First-principles data

1. rhombohedral Ti3Te4 (R-3m, no. 166): LDA total magnetic moment per atom 0.3 μ_B/atom
2. tetragonal Sr2MnSeO6 (I4/m, no. 87): optB88-vdW+U (remark: not the ground state) total magnetic moment per atom 0.3 μ_B/atom
3. Mn3AuN (P-4m2): PBEsol total magnetic moment per atom 0.0 μ_B/atom
4. wolframite-type nickel molybdate, +1% biaxial strain in the (010) plane: r²SCAN (remark: not the ground state) total magnetic moment per atom 0.3 μ_B/atom